r2SCAN+rVV10 run on hydroxylated (0001) surface of wurtzite ZnO with 5.6 bridging OH groups per nm², surface Zn atom (bonded to 4 O; 1.3 Å below the adsorbate-free surface's top heavy atom) beside the adsorbed product of the step OH* + H2O2 → OOH* + H2O, areal coverage of 0.92 per square nanometer (remark: the slab has an unscreened polarization field; the product may have lower forms) finished: smallest bond length d(Zn–O) = 1.95 angstrom, Zn-O bond length (max) = 2.09 angstrom